Simulation summary

- Ag₂Pt₅Pd [Immm, orthorhombic]: DFT (r2SCAN) mass density 17.29 g/cm3, mean NN distance 2.767 angstrom, unit-cell parameter a 5.534 angstrom, b-axis lattice constant 5.553 angstrom, c 8.112 angstrom, average distance between Pd and its 12 nearest neighbours 2.804 angstrom
- Cu2CdSnSSe3 [Cm], +1% uniaxial strain along [010]: DFT (LDA) calculated band gap 0.00 eV
- Lu4NO3 [Pm-3m]: SevenNet-0 (machine-learned potential) compression modulus 160 GPa
- VWSe2Te2 [P3m1]: DFT (LDA) DOS within ~0.2 eV of EF 0.443 states/eV per atom, spin polarisation near the Fermi level -10.48 %, largest local spin magnetic moment μ_spin 0.540 μB